DFT-PBEsol gives the (001) surface plane of rock salt ZrN (d_slab = 18.2 Å) a mean nearest-neighbour (NN) spacing of 2.243 Å, an extent of the slab's atomic coordinates along the surface normal of 16.07 Å and a minimum interatomic distance of 2.152 Å.

PET-MAD-S 1.6 (machine-learned potential) gives cubic ordered ZnSe₀.₂₅S₀.₇₅ (space group P4̄3m) a formation energy of -0.98 eV per atom.

PET-OMat-S (machine-learned potential) gives tetragonal Fe₂NiPt₅ (space group I4/mmm) an atomic volume of 14.3 Å³/atom.

Stillinger-Weber (force field) predicts that the (110) surface of zinc-blende ZnSe (space group F-43m) (10.0 Å film) has a surface energy σ of 0.95 J m⁻². In the lab, the (110) surface of ZnSe (F-43m) shows a surface energy of 0.6 J/m² ((110) face, fracture energy, fracture experiments).

DFT-PBEsol gives a Va_W⁰ center (site 2 of 2) in monoclinic Ti₂W₂Cu (space group Cm) (cell size N_atoms = 25) a density of states within about 0.4 eV of the Fermi energy of 1.054 states/eV per atom.

DFT-PBE predicts that L11 NiCu (space group R3̄m) (remark: doubtful) has a density of states within about 0.4 eV of the Fermi energy of 0.967 states/eV per atom and a largest on-site spin moment of 0.086 μB.

DFT-PBE predicts that a Sn_Ga center in hexagonal YGa₂ (space group P6/mmm) (dopant: Sn, 25%) has a cell length a of 4.308 Å, a lattice constant c of 4.270 Å, an average distance from the dopant site to its 3 nearest neighbors of 2.668 Å and a relative variation of the volume per atom of 7.566 %.

SevenNet-0 (machine-learned potential) gives rhombohedral Y₃GaO₆ (space group R3) an atomic volume of 13.6 Å³/atom.